Simulation summary

With r²SCAN+rVV10, we obtain for Mg4N4Zr (P-1, No. 2) a net magnetic moment μ of 0.00 Bohr magnetons per atom.

With strained cells' stresses (r²SCAN+rVV10), we obtain for OSb2Se2 (C2/m, No. 12) a longitudinal modulus M passed to AMSET of 56 GPa.